Compound	System	Functional	Remark	Initial-state O 1s binding-energy shift (relative to its element's mean in the defect-free film) [eV]	Initial-state O 1s binding-energy shift (relative to the same atom without the defect) [eV]
a-InGaZnO₄ obtained at a quenching rate of 270 K ps⁻¹	O atom (bonded to 3 In and 1 Zn; 2.56 Å from the defect) at an O vacancy holding two H (charge +2; as one H on metal and a hydroxyl; the missing O was bonded to 1 In, 1 Ga and 2 Zn; nearest metals Ga at 1.8 Å, Zn at 2.1 Å, In at 2.3 Å, Zn at 2.5 Å and Zn at 3.3 Å)	r2SCAN	not checked against measurements; a learned potential made the glass; without the cell's charged background, about 0.2 eV higher per unit of positive charge; with the core hole its sign may differ	0.40	0.17
amorphous In-Ga-Zn oxide (In:Ga:Zn = 3:1:2)	O atom (bonded to 3 In and 1 Zn; 2.78 Å from the defect) at interstitial H (charge -1; as H on metal; nearest metals In at 1.8 Å, Zn at 1.8 Å, In at 2.8 Å, Zn at 2.8 Å and Zn at 3.0 Å)	r2SCAN	not checked against measurements; a learned potential made the glass; usually not the lowest form at this charge; includes a lasting rearrangement of the glass; without the cell's charged background, about 0.2 eV higher per unit of positive charge; with the core hole its sign may differ	0.11	0.25
amorphous phase of In-Ga-Zn-O with 5:1:3 cation stoichiometry	O atom (bonded to 3 In and 1 Zn; 2.98 Å from the defect) at an O vacancy holding one H (charge +1; as H on metal; the missing O was bonded to 2 In, 1 Ga and 1 Zn; nearest metals In at 2.0 Å, In at 2.2 Å, Zn at 2.5 Å, Ga at 2.8 Å and Zn at 3.6 Å)	r2SCAN	not checked against measurements; a learned potential made the glass; the structure isn't a minimum in HSE06; without the cell's charged background, about 0.2 eV higher per unit of positive charge; with the core hole its sign may differ	0.08	-0.01
amorphous phase of In-Ga-Zn-O with 2:1:1 cation stoichiometry	O atom (neighbours Ga at 1.82 Å (which has 4 O), Zn at 1.88 Å (4 O), Zn at 2.01 Å (4 O), Ga at 2.22 Å (5 O); 3.53 Å from the defect) at an O vacancy (charge +2; the missing O was bonded to 2 In and 2 Zn; nearest metals Zn at 1.8 Å, Zn at 2.1 Å, In at 2.3 Å, In at 2.7 Å and Ga at 3.3 Å)	r2SCAN	not checked against measurements; a learned potential made the glass; includes a lasting rearrangement of the glass; without the cell's charged background, about 0.2 eV higher per unit of positive charge; with the core hole its sign may differ	0.07	-0.39